First-principles data

Within r2SCAN+U, tetragonal CsK2FeO4 (#121) is found to have a ΔH_f of -1.47 eV/atom.
PaRuAs2 (P4/nmm) was studied in r2SCAN meta-GGA, where its ΔH_f equals -0.84 eV/atom.
Within r2SCAN meta-GGA, tetragonal Mn3PN4 (#121) is found to have a ΔH_f of -0.65 eV/atom.
orthorhombic NiRuTaTe2 (#62) was studied in r2SCAN+rVV10, where its ΔH_f equals -0.34 eV/atom.
Within DFT (PBE), Hf2MnRh (Fm-3m) is found to have a ΔH_f of -0.51 eV/atom.
Si2O3(OH)2·2H2O (P1) was studied in r2SCAN+rVV10, where its ΔH_f equals -1.83 eV/atom. Measurements on H6Si2O7 (phase not stated) find a formation enthalpy of -611.2 kcal/mol (298 K).
Within r2SCAN+rVV10, cubic NiPt(CN)6 (#225) is found to have a ΔH_f of 0.35 eV/atom.
tetragonal Li2BeF4 (#121) was studied in HSEsol, where its ΔH_f equals -3.25 eV/atom. In the lab, Li2BeF4 (R-3) shows a formation enthalpy of -2255.2 kJ/mol.
Within r2SCAN meta-GGA, tetragonal V4ReAs4 (#87) is found to have a ΔH_f of -0.54 eV/atom.
Within r2SCAN meta-GGA, hexagonal Ca2BeSi3 (#191) is found to have a ΔH_f of -0.47 eV/atom.
orthorhombic BaZnF4 (#36) was studied in r2SCAN0, where its ΔH_f equals -3.52 eV/atom.
monoclinic Sr2XeO6 (#14) was studied in DFT (PBE), where its ΔH_f equals -1.01 eV/atom.
cubic HfCoH6 (#216) was studied in r2SCAN meta-GGA, where its ΔH_f equals -0.25 eV/atom.
orthorhombic NaMnAlAs2 (#25) was studied in r2SCAN meta-GGA, where its ΔH_f equals -0.56 eV/atom.
InBr (Cmcm) was studied in r2SCAN+U, where its ΔH_f equals -0.77 eV/atom. In the lab, it shows a formation enthalpy of -175.3 kJ/mol (298 K).
Within r2SCAN+U, monoclinic Y2MnMoO6 (#14) is found to have a ΔH_f of -2.99 eV/atom.